* Cr2VO6 (Pna21): r²SCANh magnetic moment per atom 0.56 μB/atom
* cubic BiMn7O12: r2SCAN magnetic moment per atom 1.40 μB/atom
* TiCu4Zn (F-43m): r2SCAN magnetic moment per atom 0.00 μB/atom
* LiSnN (P63mc): rev-vdW-DF2 magnetic moment per atom 0.00 μB/atom